α-cristobalite SiO2(101) with 4.9 single silanols per nm², band of the antisymmetric N-C stretch of CH3 bonded to N (mixed with the rock of CH3 bonded to N; the 2nd highest in wavenumber of 3 such; one mode per cell) at the reacting site after the step Hf-O-H* + SiH(NMe2)3 → Hf-O-SiH(NMe2)2* + HNMe2 (earlier: HfCl4 binds at O-H and loses Cl as HCl, then H2O replaces the grafted group's Cl with OH, releasing HCl (three times)), 1.6 nm² cell; r2SCAN+rVV10 (remark: such values missed their lab check in r2SCAN+rVV10; the product may have lower forms); harmonic wavenumber 1140 cm-1